Task: estimate the r²SCAN result for Cd4Nb2O9 [P3c1].
Answer: calculated band gap 2.87 eV

Q: What does GW (G0W0@r2SCAN) give for Ag3Sn2Ge3P6 [I-43m]?
A: The calculated band gap is 0.57 eV.

Q: What does r2SCAN+rVV10 give for CsVS2 [I4122]?
A: The calculated band gap is 0.00 eV.

Q: What does r2SCAN+rVV10 give for ScIrS3 [P-1]?
A: The calculated band gap is 0.81 eV.

Task: estimate the rev-vdW-DF2 result for CuCdNb4Br4F24 [P-1].
Answer: calculated band gap 0.49 eV

Task: estimate the r²SCAN result for VCrNi2 [I-4m2].
Answer: calculated band gap 0.00 eV

Task: estimate the r²SCAN result for Zr6AlGe [Fm-3m].
Answer: calculated band gap 0.00 eV

Task: estimate the r²SCAN result for Mg3RuO5 [C2/m].
Answer: calculated band gap 0.57 eV

Q: What does HSE06 give for cesium hexafluoronickelate(IV) (Cs2NiF6) [Fm-3m]?
A: The calculated band gap is 4.79 eV.

Task: estimate the r2SCAN+rVV10 result for silica (SiO2) [C2].
Answer: calculated band gap 6.50 eV
Measurements on SiO2 (amorphous) find a band gap of 8.9 eV (approximate).

Task: estimate the G0W0 with spin-orbit coupling result for Tl2ZnSnTe4 [I-42m].
Answer: calculated band gap 0.92 eV

Q: What does r2SCAN+U give for manganese tungstate (MnWO4) [I41md]?
A: The calculated band gap is 1.81 eV.